Al(CH3CH(CH2)CH3)Cl2 on the Al-terminated NiAl(100) surface was studied in optB88-vdW//rev-vdW-DF2 (remark: the same calculation in rev-vdW-DF2 missed its lab check), where its E_ads (negative if bound) equals -2.82 eV and its formation energy taking Al(s), CH4(g), HCl(g) and H2(g) as the reference states equals -2.69 eV.

N diffusion along the coincidence interface of Cu(111) with N-terminated WC-type TaN(0001) (matched at 4:3 surface cells, rotated by 30°, TaN strained by -0.6% and -0.6%) was studied in RPBE (remark: the same calculation in r2SCAN missed its lab check; an idealized interface), where its relative energy of substitutional N, referenced to the most stable N state there equals 0.00 eV and its ΔE(N_i) relative to the most stable N state there equals 0.00 eV.

Within DFT-PBEsol, AlN:Zn,Ge (25 and 25 cat%, respectively), layered hexagonal structure with the layers fixed flat (0 GPa, Al24Zn12Ge12N48 quasirandom supercell, single configuration) (remark: not checked against measurements) is found to have a relative energy with respect to the wurtzite phase of 342.3 meV per formula unit.

a bilayer of HfSSe (Se-Hf-S from the bottom) on HfSSe (S-Hf-Se from the bottom) in AbC AbC stacking (registry given bottom first, anions in caps) was studied in rev-vdW-DF2 with spin-orbit coupling (remark: not checked against measurements), where its Γ-point valence band edge referenced to the upper vacuum level equals -5.745 eV, its layer-projected weight of the valence band maximum (VBM) on layer 1 from the bottom equals 50 %, its layer-projected weight of the valence band maximum (VBM) on layer 2 from the bottom equals 50 %, its conduction band minimum at M relative to the top vacuum level equals -5.241 eV, its CBM weight on layer 1 from the bottom equals 50 % and its CBM weight on layer 2 from the bottom equals 50 %.

*HCOOH → *CHOH + *O on Ru(0001) predosed with chlorine to 5.9 atoms nm⁻² (1.02 nm² surface supercell) was studied in r2SCAN+rVV10//rev-vdW-DF2 (remark: the same calculation in rev-vdW-DF2 missed its lab check on clean surfaces' barriers; an adsorbed state may be short-lived), where its E_a,rev (from separately adsorbed products) equals 0.95 eV.

Within r2SCAN+rVV10, the band of the symmetric Ge-Si stretch of Si bonded to two Ge (one mode per cell) at the reacting site after the step SiH2* → Si* + H2(g) (bridging the two atoms of one dimer (Ge and Ge)) on otherwise H-covered Si(001)-2×1, with its top layer of Ge (2.4 nm² supercell) (remark: the product may have lower forms) is found to have an average length of the stretching bonds of 2.337 Å and a bond-parallel Cartesian force constant k_∥ between the two bonded atoms of 8.7 eV/Å².

Within DFT-HSE06, Er on Te's site in paratellurite (TeO2) (remark: a charge may not be stable; the host's gap may be too narrow; not checked against measurements; 4f levels left out) is found to have a trap level E_t − E_v (3+/2+) of 0.22 eV and a trap depth E_c − E_t (3+/2+) of 3.98 eV.

Within HSE06 at r2SCAN's lattice, a C atom occupying an Al lattice site (C_Al) in AlN (charge 0, Cs symmetry, local vibrational mode: the 2nd highest of 3) is found to have an ω_harm of 1009 cm^-1.